{"formula": "(101)-oriented α-cristobalite SiO₂ with a single-silanol surface concentration of 4.9 × 10¹⁴ cm⁻²", "case": "Sb atom (in C6H18ClInSbSi2; bonded to 2 Si and In) of the adsorbed product of the step O-InCl2* + Sb(SiMe3)3 → O-InCl(Sb(SiMe3)2)* + SiMe3Cl (earlier: InCl3 monomer binds at O-H and loses Cl as HCl), coverage 0.61 per nm²", "xc": "r²SCAN ΔSCF on r²SCAN+rVV10 geometries", "remark": "not checked against measurements; the product may have lower forms", "initial-state part of the Sb 3d5/2 shift (relative to Sb bonded to 3 Si in gaseous Sb(SiMe3)3) [eV]": 1.27}